DFT results

| Compound | Symmetry | Theory | Distance to the next valence band [eV] |
|---|---|---|---|
| MgB2C2 | Pnnm | DFT (r2SCAN) | 0.19 |
| Rb₂SnBrCl₅ | I4mm | r2SCAN+rVV10 | 0.00 |
| Li₂TlVSe₄ | I4̄2m | r2SCAN+rVV10 | 0.51 |
| TlIn₂GaF₆ | R3̄ | DFT (r2SCAN) | 0.73 |